DFT results

- GeSb2SeTe3 [Pm], -1% biaxial strain in the (001) plane: HSE computed E$_g$ 0.38 eV
- hexagonal Mo-Ru-Al compound MoRuAl [P$\bar{6}$m2]: MACE-MPA-0 (machine-learned potential) enthalpy of formation -0.17 eV atom⁻¹
- tetragonal cadmium lead selenide CdPb$_4$Se$_5$ [I4/mmm], biaxial ε$_∥$ = +2%, (110) plane: MACE-MPA-0 (machine-learned potential) strain energy 6.383 meV/atom, average in-plane stress (tensile positive) 1.603 GPa
- tetragonal GeNi$_2$SiSr$_2$ [P4mm]: r²SCAN cell volume per atom 24.0 Å^3/atom
- trigonal lithium silver fluoride Li$_2$AgF$_3$ [P$\bar{3}$m1], under an applied pressure of 4.5 GPa: r²SCAN computed lowest direct band-gap energy E$_{dir}$ 2.961 eV
- tetragonal Ni-Pd-Fe compound NiPd$_2$Fe [P4/mmm]: r²SCAN bulk modulus 192 GPa
- trigonal cesium nickel rhodium chloride CsNiRhCl$_6$ [P$\bar{3}$1m], shear strain of +3% between the [11$\bar{2}$0] and [1$\bar{1}$00] directions: PBEsol+DMFT largest persistent d-electron local moment in the paramagnet 1.821 μ_B, max. instantaneous d moment 1.866 μ_B
- MgCd2Hg2Te5 [Imm2], +3% biaxial strain in the (001) plane: GGA-PBEsol strain energy 6.815 meV/atom, average in-plane stress (tensile positive) 1.065 GPa
- cubic double perovskite AlNbO$_6$Sr$_2$, biaxial ε$_∥$ = -1.5%, (001) plane: LMBJ (remark: doubtful) directionally averaged hole effective mass (harmonic mean) 1.317 mₑ
- tetragonal lanthanum chromium copper phosphide La$_2$CrCu$_3$P$_4$ [P$\bar{4}$m2]: rMGGAC highest spin moment of any atom 0.193 μ_B
- monoclinic titanium tungsten nickel silicide TiW$_2$NiSi$_4$ [Pm]: PET-OMat-S (machine-learned potential) (remark: doubtful: it relaxed to a cell whose proportions differ from the given one's by over 8%; without LO-TO splitting) maximum zone-center phonon frequency (no LO-TO splitting) 424 cm-1
- rhombohedral Ge$_5$Si$_5$Sn$_4$ [R3m], +2% biaxial strain parallel to (0001), zero out-of-plane strain: r²SCAN strain energy 9.550 meV/atom, average in-plane stress (tensile positive) 3.046 GPa
- Y2Ir6B [Fm-3m]: r²SCAN+SOC N(E) within ~0.2 eV of E$_F$ 0.481 states/eV per atom
- cubic strontium hafnium platinum oxide Sr$_2$HfPtO$_6$ [Fm$\bar{3}$m]: HSE cell length a 8.028 Å, density 8.278 g/cm^3, nearest-neighbor distance averaged over all atoms 2.159 Å, shortest center-to-vertex distance in the O coordination polyhedron 1.984 Å, maximum first-shell bond length around oxygen 2.030 Å
- tetragonal CuFeMg$_2$O$_3$Se [P4/nmm]: GGA-PBEsol cell volume per atom 12.5 Å^3/atom
- rhombohedral P, biaxial ε$_∥$ = -1%, (0001) plane: rev-vdW-DF2 reflectivity at 589 nm 59.78 %, n at 589 nm 4.547, k at 589 nm 3.801, n at 193 nm 1.033, k at 193 nm 3.061; vs experiment: unstrained P (white (yellow), I-43m): refractive index = 2.144
- monoclinic C$_2$H$_8$FN$_4$O$_4$P [Cc]: PET-MAD-S 1.6+D3(BJ) (machine-learned potential) lowest Γ-point phonon frequency excluding acoustic modes (imaginary reported as negative) 31.29 cm-1
- tetragonal Bi$_4$Ca$_4$CsK$_2$Rb [I4mm]: SevenNet-l3i5 (machine-learned potential) cell volume per atom 43.2 Å^3/atom
- orthorhombic barium zinc phosphide Ba$_2$ZnP$_2$ [Cmc2$_1$]: r²SCAN electron effective mass m* 0.51 mₑ
- monoclinic platinum selenide Pt$_3$Se$_4$ [C2/m]: HSE12s computed E$_g$ 0.00 eV
- cubic iron arsenide Fe$_3$As [Pm$\bar{3}$n]: optB88-vdW N(E) within ~0.2 eV of E$_F$ 0.713 states/eV per atom, spin polarisation in the vicinity of the Fermi level -36.91 %, Voigt–Reuss–Hill shear modulus 64.69 GPa, VRH Young's modulus 170.8 GPa, highest spin moment of any atom 2.314 μ_B, E − E(Pm$\bar{3}$m) -51.82 meV/atom
- GaB3N4 [Imm2], at 8 GPa: LDA electron effective mass m* 0.36 mₑ
- cubic Sc-Ir-Hf compound ScIr$_2$Hf [Fm$\bar{3}$m]: LDA (VWN) N(E) within ~0.2 eV of E$_F$ 0.780 states/eV per atom, ⟨v$_F$⟩ 4.850 10⁵ m/s
- AuRhSe2 [P63/mmc], +2.25% shear strain between [0001] and [11-20]: LC-ωPBE computed E$_g$ 5.06 eV